Simulation summary

InGa4Sb5 (space group I-4), Pb substituting for Ga, 1 in 12
functional: DFT-HSE06
calculated maximum gap around the Fermi energy: 0.205 eV
calculated E_LUMO − E_HOMO: 0.000 eV

Hf4Pd2Ag5Au (space group I4mm)
functional: optPBE-vdW
volume: 18 Å³/atom

Cs3Li2Br5 (space group Imm2), neutral Br vacancy (3-fold site), 30-atom cell, from the pure elements
functional: r2SCAN+D4
formation energy E_f: 4.6 eV

In₂Zn (space group Fm3̄m, cubic), Ag atom occupying an In lattice site (Ag_In), 1/16 substitution
functional: DFT-PBEsol
remark: doubtful
density of states N(E) averaged over approximately EF ± 0.4 eV: 0.372 states/eV per atom